Computed values

[HSE06, on the structure from r2SCAN+rVV10] rock-salt LiCl: electronic permittivity in HSE06 = 2.85 [lab value: electronic permittivity 2.79]
[r2SCAN+rVV10] Hg4TaCl6 [Cmcm]: width of the clear window above the lowest plasmon = 0.24 eV, width of the hyperbolic range of photon energy = 2.32 eV, chroma C* = 19, lightness L* = 71, redness a* = -4, yellowness b* = 18